A Ga atom (bonded to 4 O; 3.01 Å from the defect) at an O vacancy (charge +2; the missing O was bonded to 2 Ga and 1 Zn; nearest metals Ga at 2.3 Å, Zn at 2.6 Å, Ga at 3.0 Å, Ga at 3.4 Å and Zn at 3.4 Å) in amorphous InGaZnO4 was studied in LAK on r2SCAN geometries (remark: such values missed their lab check; a learned potential made the glass; the sign means little, as η is near 1), where its NQCC C_Q for Ga-71 equals 16.0 MHz.
A Mg-site vacancy in magnesium oxide (MgO) (charge +1, spin 3/2, about C2v symmetry, nucleus: O with 5 Mg at 2.01 to 2.05 Å, 3.07 Å from the atom with the most spin) was studied in DD-PBE0 on HSE06 geometries (remark: HSE06, which gave the structure, may spread the hole too far), where its ¹⁷O isotropic hyperfine coupling constant equals -1.27 MHz, its ¹⁷O axial hyperfine parameter b with A∥ = a + 2b equals 1.11 MHz and its atomic spin population (Voronoi partitioning) equals 0.033 electrons.
An O atom (bonded to 3 In and 1 Zn; 3.21 Å from the defect) at an O vacancy holding two H (charge 0; as two H on metals; the missing O was bonded to 3 In and 1 Zn; nearest metals In at 2.1 Å, Zn at 2.3 Å, In at 2.5 Å, In at 2.6 Å and Zn at 3.4 Å) in amorphous In-Ga-Zn oxide (In:Ga:Zn = 1:1:2) was studied in r2SCAN (remark: such values missed their lab check; a learned potential made the glass; includes a lasting rearrangement of the glass), where its C_Q(¹⁷O) equals 1.92 MHz and its asymmetry parameter of the nuclear quadrupole interaction equals 0.45.
Within r2SCAN+rVV10, the reaction O-[C4H12NSi]* + HfCp2Cl2 → O-Hf(C5H5)2Cl* + [C4H12NSi]Cl (HfCp2Cl2 = dichlorobis(cyclopentadienyl)hafnium) at a full inhibitor layer of bis(dimethylamino)dimethylsilane (bound by SiMe2(NMe2)2 + H* → SiC4H12N* + C2H7N; 1.7 per nm²), less one molecule per cell, on amorphous HfO2 with 6.7 OH/nm² (1.19 nm² of surface per supercell) (remark: an unconfirmed saddle; one patch of a glass that a learned potential made) is found to have a Si–Cl distance of the forming or breaking bond in the activated complex of 2.16 Å, a Hf–O distance of the forming or breaking bond in the activated complex of 2.02 Å, a Si–O distance of the forming or breaking bond in the activated complex of 2.16 Å and a Hf–Cl distance of the forming or breaking bond in the activated complex of 3.15 Å.